crystal  space group  system  functional  remark  formation energy [eV]
Sr2NiCuSb2  P-6m2  neutral Sb monovacancy (next to 3 Cu), 24-atom cell, from the pure elements  PBEsol  doubtful  3.20
Ta5VCN5  P3m1  neutral C monovacancy, 48-atom cell, from the pure elements  OFR2  doubtful: it includes the strain energy of another functional's geometry  2.04
SrRhGe3  I4mm  neutral Sr monovacancy, 25-atom cell, from the pure elements  optB86b-vdW  doubtful: it includes the strain energy of another functional's geometry  3.93
HfZr2S6  P-3m1  neutral Zr-on-Hf antisite, 36-atom cell, from the pure elements  r2SCAN  -  -0.20
Ni3AuSb8  R-3  neutral Ni-on-Sb antisite (next to 3 Ni and 1 Sb), 48-atom cell, from the pure elements  r2SCAN  -  2.39
PtAgCuAl9  P4mm  neutral Al antisite on the Pt site, 48-atom cell, from the pure elements  r2SCAN+SOC  doubtful: it includes the strain energy of another functional's geometry  1.69
Mg2Cd2ZnTe5  I-4m2  neutral Zn vacancy, 50-atom cell, from the pure elements  vdW-DF-C09  doubtful: it includes the strain energy of another functional's geometry  2.64
Ga6PAs4Sb  Pmm2  neutral Ga monovacancy (site 4 of 6), 24-atom cell, from the pure elements  TPSS  doubtful: it includes the strain energy of another functional's geometry  2.82